Computed values

According to PET-MAD-S 1.6 (machine-learned potential), NbHfC₂ in P6̄m2 has a bulk modulus of 228 GPa.